Calculated properties

Within r²SCAN+D3(BJ), triclinic C<sub>4</sub>H<sub>8</sub>N<sub>3</sub>O<sub>4</sub>As in P1, #1 is found to have a V/N of 10 Å³/atom.

Within MACE-MPA-0 (machine-learned potential), PdCo3Ni4Ge4 in P3m1 (remark: without LO-TO splitting) is found to have a highest Γ-point phonon frequency of 278 1/cm.

cubic ScIr<sub>2</sub>Al in Fm-3m, #225 (lattice parameters set to ScIr<sub>2</sub>Cd values) was studied in optB86b-vdW, where its DOS within ~0.2 eV of E<sub>F</sub> equals 0.129 states/eV per atom, its shear modulus (VRH average) equals 75.51 GPa, its VRH-averaged elastic modulus E equals 188.5 GPa, its c<sub>11</sub> equals 224.5 GPa, its c<sub>12</sub> equals 74.92 GPa and its c<sub>44</sub> equals 75.99 GPa.

Within PET-OMat-S (machine-learned potential), rhombohedral NiAgSn<sub>6</sub> in R-3, #148 is found to have a shear modulus (VRH average) of 11.16 GPa, a VRH-averaged elastic modulus E of 31.24 GPa, a c<sub>11</sub> of 77.56 GPa, a c<sub>12</sub> of 55.78 GPa, a c<sub>13</sub> of 44.62 GPa and a c<sub>33</sub> of 50.16 GPa.

hexagonal Ti<sub>2</sub>GaN in P6<sub>3</sub>/mmc, #194 (uniaxial [1-100] strain of +1.6%, laterally clamped) was studied in r2SCAN, where its DOS within ~0.2 eV of E<sub>F</sub> equals 0.416 states/eV per atom, its E<sub>strain</sub> equals 3.299 meV per atom and its stress along the uniaxial loading direction (positive for tension) equals 4.962 GPa.

monoclinic C<sub>4</sub>H<sub>10</sub>N<sub>4</sub>S<sub>2</sub> in P2<sub>1</sub>/c, #14 was studied in r²SCAN+D3(BJ), where its electron effective mass equals 1.22 m0.

rhombohedral BiAlO<sub>3</sub> in R3c, #161 (-2.4% uniaxial strain parallel to [11-20]) was studied in PET-MAD-S 1.6 (machine-learned potential), where its E<sub>strain</sub> equals 4.906 meV per atom and its stress along the uniaxial loading direction (positive for tension) equals -5.624 GPa.

monoclinic tin(IV) fluoride (SnF<sub>4</sub>) in C2/c, #15 (pressurized to 4 GPa) was studied in vdW-DF (remark: doubtful), where its m<sub>h</sub>* (harmonic average over directions) equals 3.405 m0.

orthorhombic Ti<sub>5</sub>Al<sub>3</sub> in Cmmm, #65 was studied in PBEsol, where its bulk modulus equals 118 GPa.

Within HSE06, orthorhombic Rb<sub>2</sub>GeSb<sub>2</sub> in Ibam, #72 (lattice parameters set to Rb<sub>2</sub>SnSb<sub>2</sub> values) is found to have a computed lowest direct bandgap of 1.183 eV, a shear modulus (VRH average) of 7.08 GPa, a VRH-averaged elastic modulus E of 17.40 GPa, a Poisson's ratio from the Hill-averaged bulk and shear moduli of 0.229, an aggregate compressional wave velocity V<sub>P</sub> of 2.342 km/s and a transverse wave speed c<sub>T</sub> in a polycrystalline solid of 1.388 km/s.

Within rev-vdW-DF2, triclinic InTeF in P-1, #2 is found to have a V/N of 25 Å³/atom.

tetragonal Cu<sub>5</sub>SnSi in P4/mmm, #123 (-1% uniaxial strain parallel to [110]) was studied in r2SCAN, where its a-axis lattice constant equals 3.969 angstrom, its cell length c equals 6.161 angstrom, its density equals 7.947 g/cm^3, its average nearest-neighbor distance equals 2.453 angstrom, its shortest Cu–neighbor distance in the first coordination shell equals 2.363 angstrom and its longest center-to-vertex distance in the Cu coordination polyhedron equals 3.080 angstrom.

Within HSE06, Sr3V2Se7 in I4/mmm (at 4.5 GPa) is found to have a maximum local spin moment of 1.702 μB.

orthorhombic OsF<sub>2</sub>I<sub>2</sub> in Cmmm, #65 was studied in LDA, where its maximum local spin moment equals 1.115 μB.

PbGe3 in P-4m2 (+0.5% biaxial strain in the (110) plane) was studied in BLYP, where its DOS within ~0.2 eV of E<sub>F</sub> equals 0.201 states/eV per atom, its mean Fermi velocity ⟨v<sub>F</sub>⟩ equals 5.781 10⁵ m/s, its E<sub>strain</sub> equals 0.286 meV per atom and its average of the two in-plane principal stresses (tension taken as positive) equals 0.273 GPa.

Within PBEsol, trigonal Sr<sub>3</sub>Mg<sub>2</sub>Ag<sub>2</sub>Sb<sub>4</sub> in P-3m1, #164 is found to have a ΔE<sub>f</sub> of -0.8 eV per atom.